DFT results

Q: What does r²SCAN give for BiSc₆Se₃ (bismuth scandium selenide) in No. 11?
A: The EFG tensor eigenvalue Vzz for Bi is -23.6 ×10²¹ V/m², the quadrupole asymmetry parameter for bismuth is 0.36, the Bi quadrupolar coupling magnitude is 241 MHz and the highest-frequency Bi NQR line is 39.7 MHz.

Q: What does r²SCAN give for AgTaF₆ (silver tantalum fluoride) in No. 163?
A: The EFG tensor eigenvalue Vzz for Ag is -2.75 ×10²¹ V/m², the quadrupole asymmetry parameter for silver is 0.00, the EFG tensor eigenvalue Vzz for Ta is -3.34 ×10²¹ V/m², the quadrupole asymmetry parameter for tantalum is 0.00, the Ta quadrupolar coupling magnitude is 256 MHz and the highest-frequency Ta NQR line is 54.9 MHz.

Task: estimate the r²SCAN result for MgCo4B4 in Cmme.
Answer: EFG tensor eigenvalue Vzz for Mg 2.72 ×10²¹ V/m², quadrupole asymmetry parameter for magnesium 0.45, Mg quadrupolar coupling magnitude 13.1 MHz and highest-frequency Mg NQR line 3.79 MHz

Task: estimate the r²SCAN+rVV10 result for C3H5KO4 in P21/c.
Answer: EFG tensor eigenvalue Vzz for K -2.03 ×10²¹ V/m², quadrupole asymmetry parameter for potassium 0.44, K quadrupolar coupling magnitude 2.97 MHz and highest-frequency K NQR line 1.53 MHz

Q: What does r²SCAN+rVV10 give for Cl₄Np₂O₅ in No. 2?
A: The EFG tensor eigenvalue Vzz for Np is 125 ×10²¹ V/m² and the quadrupole asymmetry parameter for neptunium is 0.16.

Q: What does r²SCAN+rVV10 give for Rb₂LaPaS₄ (rubidium lanthanum protactinium sulfide) in No. 10?
A: The EFG tensor eigenvalue Vzz for La is 6.18 ×10²¹ V/m², the quadrupole asymmetry parameter for lanthanum is 0.29, the La quadrupolar coupling magnitude is 30.8 MHz and the highest-frequency La NQR line is 6.54 MHz.

Q: What does r²SCAN give for intermetallic Ti₁₂MoSn₃ in No. 47?
A: The EFG tensor eigenvalue Vzz for Mo is 10.8 ×10²¹ V/m², the quadrupole asymmetry parameter for molybdenum is 0.07, the Mo quadrupolar coupling magnitude is 5.75 MHz and the highest-frequency Mo NQR line is 1.72 MHz.

Q: What does r²SCAN give for F₆Ge₂LiNa in No. 15?
A: The EFG tensor eigenvalue Vzz for Na is 1.60 ×10²¹ V/m², the quadrupole asymmetry parameter for sodium is 0.01, the Na quadrupolar coupling magnitude is 4.03 MHz, the highest-frequency Na NQR line is 2.01 MHz, the EFG tensor eigenvalue Vzz for Li is -0.077 ×10²¹ V/m² and the quadrupole asymmetry parameter for lithium is 0.90.

Q: What does r²SCAN give for intermetallic Sr₅Zn₂Ga₅ in No. 12?
A: The EFG tensor eigenvalue Vzz for Zn is 7.21 ×10²¹ V/m², the quadrupole asymmetry parameter for zinc is 0.60, the Zn quadrupolar coupling magnitude is 21.3 MHz and the highest-frequency Zn NQR line is 6.01 MHz.

Q: What does r²SCAN+U give for Cu3(OH)2F4 in P21/c?
A: The EFG tensor eigenvalue Vzz for O is 7.91 ×10²¹ V/m², the quadrupole asymmetry parameter for oxygen is 0.21, the O quadrupolar coupling magnitude is 4.89 MHz, the highest-frequency O NQR line is 1.46 MHz, the EFG tensor eigenvalue Vzz for H is 3.38 ×10²¹ V/m² and the quadrupole asymmetry parameter for hydrogen is 0.02.

Q: What does r²SCAN+U give for B₂Cs₂O₇Pu in No. 15?
A: The EFG tensor eigenvalue Vzz for Cs is 8.73 ×10²¹ V/m², the quadrupole asymmetry parameter for cesium is 0.97, the Cs quadrupolar coupling magnitude is 0.724 MHz, the highest-frequency Cs NQR line is 0.139 MHz, the EFG tensor eigenvalue Vzz for B is 2.50 ×10²¹ V/m² and the quadrupole asymmetry parameter for boron is 0.41.

Q: What does r²SCAN+rVV10 give for Y₃In₃ZrSe₈ (yttrium indium zirconium selenide) in No. 166?
A: The EFG tensor eigenvalue Vzz for Y is 1.28 ×10²¹ V/m², the quadrupole asymmetry parameter for yttrium is 0.83, the EFG tensor eigenvalue Vzz for In is -2.66 ×10²¹ V/m², the quadrupole asymmetry parameter for indium is 0.04, the In quadrupolar coupling magnitude is 49.7 MHz and the highest-frequency In NQR line is 8.29 MHz.

Q: What does r²SCAN give for Ca₂RhGe₂ (calcium rhodium germanide) in No. 12?
A: The EFG tensor eigenvalue Vzz for Rh is -5.28 ×10²¹ V/m² and the quadrupole asymmetry parameter for rhodium is 0.27.

Task: estimate the r²SCAN+rVV10 result for Sn₂Se₃ (tin selenide) in No. 167.
Answer: EFG tensor eigenvalue Vzz for Sn 1.35 ×10²¹ V/m², quadrupole asymmetry parameter for tin 0.00, EFG tensor eigenvalue Vzz for Se -25.8 ×10²¹ V/m² and quadrupole asymmetry parameter for selenium 0.42

Task: estimate the r²SCAN result for La2Sc2Mg15 in R-3m.
Answer: EFG tensor eigenvalue Vzz for La 0.35 ×10²¹ V/m², quadrupole asymmetry parameter for lanthanum 0.00, La quadrupolar coupling magnitude 1.76 MHz, highest-frequency La NQR line 0.377 MHz, EFG tensor eigenvalue Vzz for Sc 0.27 ×10²¹ V/m² and quadrupole asymmetry parameter for scandium 0.00

Task: estimate the r²SCAN+rVV10 result for FHIK in No. 8.
Answer: EFG tensor eigenvalue Vzz for K 0.82 ×10²¹ V/m², quadrupole asymmetry parameter for potassium 0.74, K quadrupolar coupling magnitude 1.19 MHz, highest-frequency K NQR line 0.648 MHz, EFG tensor eigenvalue Vzz for H 3.13 ×10²¹ V/m² and quadrupole asymmetry parameter for hydrogen 0.03